Calculated properties

The band of the antisymmetric O-H stretch of hydrogen-bonded OH2 bonded to Zn (4 modes per cell) on hydroxylated wz-ZnO(10-10) (surface densities in nm⁻²: terminal OH 3.0, bridging OH 3.0, H2O 3.0) (1.3 nm² cell) was studied in r²SCAN+rVV10, where its average length of the stretching bonds equals 1.004 angstrom, its interatomic force constant along the bond axis, from the Cartesian Hessian equals 31.9 eV/Å² and its H-bond length d(H···O) equals 1.68 angstrom.